Within r2SCAN, lithium manganese aluminum oxide (Li2Mn2Al2O7) (P-31c) is found to have a largest spin moment on one atom of 3.660 μB. Within rSCAN, calcium manganese nitride (CaMnN2) (P6_3/mmc) (ferromagnetic order) is found to have a net magnetic moment of 0.8 μB/atom. Within PBE, calcium titanium platinum oxide (Ca2TiPtO6) (C2/m) ((010) in-plane biaxial strain of +1%) is found to have a mean electron effective mass of 0.84 m_e. Within mBJ, Al2AsB2N3 (Pmm2) (pressurized to 4 GPa) (remark: doubtful) is found to have a hole mass (harmonic mean over directions) of 1.464 m_e. Within rigid-ion Morse (force field), MgO4SiZn (C2/m) (under uniaxial strain of -3% in the [010] direction) is found to have a volume of 10 Å³/atom. Within PBEsol, A-lanthanum oxide ((0001) in-plane biaxial strain of +1.5%) is found to have a mean electron effective mass of 1.21 m_e. Ta2O5 (Cmmm) (+1.6% biaxial strain in the (001) plane) was studied in SCAN, where its hole mass (harmonic mean over directions) equals 2.156 m_e. Within PBE, silicon carbide (P3m1) (under uniaxial strain of +3% in the [0001] direction, other dimensions fixed) is found to have a calculated smallest direct gap of 3.024 eV. In the lab, unstrained SiC (3C, F-43m) shows a smallest direct gap of 6.0 eV (298 K). Within r2SCAN, VN (P63/mmc) is found to have a lattice constant a of 2.749 Å, a lattice constant c of 5.270 Å, a density of 6.256 g/cm³, a mean distance to the nearest neighbour of 2.063 Å, a shortest distance from V to its first shell of neighbours of 2.063 Å and a longest distance from V to its first shell of neighbours of 2.063 Å. As measured, VN (rock-salt (B1), Fm-3m) has a density of 6.13 g/cm³ (theoretical density from lattice constant). intermetallic MnFeNi6 (P4/mmm) was studied in SevenNet-0 (machine-learned potential), where its lowest optical phonon at the zone centre (negative if imaginary) equals 129.1 cm⁻¹. Within r²SCAN+rVV10, InSbNAs (P3m1) is found to have a volume of 22 Å³/atom. beta-lithium antimonide ((111) in-plane biaxial strain of +2.4%) was studied in PBE (remark: without LO-TO splitting), where its highest zone-center phonon frequency equals 333 cm-1. Within PBE, BaMgBiCl (P4/nmm) is found to have a density of states within about 0.2 eV of the Fermi level of 0.266 states/eV per atom. Within LDA, B3Ga3N5Sb (P3m1) (remark: doubtful) is found to have a density of states within about 0.4 eV of the Fermi level of 0.249 states/eV per atom. Hf3S4Se2 (Cm) ((010) in-plane biaxial strain of -1%) was studied in SevenNet-0+D3(BJ) (machine-learned potential), where its energy relative to the unstrained cell equals 1.320 meV/atom and its mean in-plane stress, positive in tension equals -0.988 GPa. GeSi3Sn2 (Imm2) (under uniaxial strain of +1% in the [010] direction) was studied in PET-OMat-S (machine-learned potential), where its volume equals 26 Å³/atom. Within PW91, intermetallic NbMn2Al (Fm-3m) is found to have a calculated band gap of 0.0 eV. Within PBEsol, CHfSiV (R3m) (pressurized to 20 GPa) is found to have a lattice constant a of 2.986 Å, a lattice constant c of 18.93 Å, a density of 9.186 g/cm³, a mean distance to the nearest neighbour of 2.174 Å, a shortest distance from Si to its first shell of neighbours of 2.510 Å and a longest distance from Si to its first shell of neighbours of 2.986 Å. KNbO2S (P4mm) (+1.5% biaxial strain in the (001) plane) was studied in MACE-MPA-0 (machine-learned potential), where its energy relative to the unstrained cell equals 4.948 meV/atom and its mean in-plane stress, positive in tension equals 2.691 GPa. Cd4Mg2S5Se (P3m1) was studied in MACE-MPA-0+D3(BJ) (machine-learned potential), where its formation energy equals -0.9 eV/atom. GaIn3S2Te2 (P3m1) (+1.5% biaxial strain in (0001), no Poisson relaxation) was studied in PBE0@PBE, where its calculated smallest direct gap equals 1.389 eV. Within PBE, intermetallic Ni3Cu3Sn2 (R-3m) is found to have a formation energy of 0.0 eV/atom. intermetallic CaMnPb2 (I4/mmm) was studied in PET-OMat-S (machine-learned potential) (remark: not the ground state), where its bulk modulus equals 33 GPa. gallium aluminum arsenide (Ga2AlAs3) (P-4m2) ((110) in-plane biaxial strain of +3%) was studied in PBEsol, where its mean electron effective mass equals 0.04 m_e.